Simulation summary

polar orthorhombic (Pca21) Hf0.5Zr0.5O2 with Gd on 6.25% of the cation sites and Ta on 6.25% of the cation sites (stress-free, one quasi-random Hf14Zr14Gd2Ta2O64 cell, single domain, axis 1 the long one and 3 along the polarization as counted from fluorite) was studied in GGA-PBEsol (remark: not checked against measurements), where its piezoelectric constant d33 equals -2.5 pm/V, its piezoelectric constant d31 equals -2.8 pm/V, its piezoelectric constant d32 equals -2.3 pm/V, its piezoelectric constant d15 equals -2.8 pm/V, its piezoelectric constant d24 equals 9.2 pm/V and its piezoelectric constant d33,f of a clamped film (along c) equals -4.17 pm/V.
polar orthorhombic (space group No. 29) HfO₂ with La on 6.25% of cation sites, compensating V_O on 1.56% and uncompensated V_O on 1.56% of O sites (zero stress, single Hf₃₀La₂O₆₂ SQS, single domain, axis 1 ∥ long axis, axis 3 ∥ P (fluorite reference)) was studied in r²SCAN+rVV10 (remark: not checked against measurements), where its piezoelectric constant d33 equals -2.6 pm/V, its piezoelectric constant d31 equals -2.7 pm/V, its piezoelectric constant d32 equals -2.3 pm/V, its piezoelectric constant d15 equals -3.2 pm/V, its piezoelectric constant d24 equals 6.0 pm/V and its piezoelectric constant d33,f of a clamped film (along c) equals -4.21 pm/V.
Within r²SCAN, Mg-Mo co-doped wurtzite AlN with 12.5% Mg and 4.17% Mo on the cation sites (stress-free, Al₄₀Mg₆Mo₂N₄₈ SQS supercell, one configuration, monodomain) (remark: the same calculation in r2SCAN+rVV10 missed its lab check) is found to have a piezoelectric constant d33 of 8.3 pm/V, a piezoelectric constant d31 of -3.0 pm/V, a piezoelectric constant d15 of -2.3 pm/V and a piezoelectric constant d33,f of a clamped film (along c) of 6.09 pm/V.
Be-Ti co-doped wurtzite GaN with 8.33% Be and 8.33% Ti on the cation sites (stress-free, Ga₄₀Be₄Ti₄N₄₈ SQS supercell, one configuration, monodomain) was studied in LDA (remark: the same calculation in r2SCAN+rVV10 missed its lab check), where its piezoelectric constant d33 equals 3.1 pm/V, its piezoelectric constant d31 equals -1.5 pm/V, its piezoelectric constant d15 equals -2.7 pm/V and its piezoelectric constant d33,f of a clamped film (along c) equals 2.24 pm/V.